Calculated properties

r2SCAN gives cubic SrMnO₃ a ρ of 5.81 g cm⁻³, an energy above the convex hull of competing phases of 38 meV per atom and a cohesive energy per atom of 5.30 eV/atom.